DFT results

transition-state theory on optB88-vdW//r2SCAN+rVV10 predicts that the reaction C6H4N3* + H2 → benzotriazole + H* at a full inhibitor layer of benzotriazole (bound by benzotriazole + OH* → C6H4N3* + H2O; 2.1 per nm²) on amorphous SiO2 with 4.1×10¹⁴ OH/cm² (cell footprint 1.45 nm², gas pressure set to 10 Pa) (remark: r2SCAN+rVV10 missed its lab check on layers' densities and losses; one patch of a glass that a learned potential made; the slab has a lower form) has a Arrhenius activation energy of the reaction from the adsorbed state (250 °C) of 1.69 eV, a log10 of the rate constant of the reaction from the adsorbed state in s⁻¹ (250 °C) of -6.8, a log10 of the reverse rate constant in s⁻¹ (250 °C) of -0.6, a Arrhenius activation energy of desorption of the gaseous product (250 °C) of 0.91 eV, a log10 of the rate constant of desorption of the gaseous product in s⁻¹ (250 °C) of 8.6 and a log10 of the reaction probability per collision (250 °C) of -18.6.